Crystal & Symmetry & System & Functional & Remark & Calculated bandgap [eV] \\
\hline
SiGeN2O & P2_1 & - & HSE06 & - & 5.4 \\
Co2NiCu2 & Immm & (001) face, 18.6 Å slab & PBEsol & - & 0.0 \\
ordered Sn0.5Si0.5O2 & Pmn2_1 & (100) face, 4.4 Å slab & PBE & doubtful: the gap is so narrow that the bands may be crossed or inverted & 0.0 \\
In3P2Sb & P3m1 & (11-20) face, 4.3 Å slab & HSE06 & - & 2.2 \\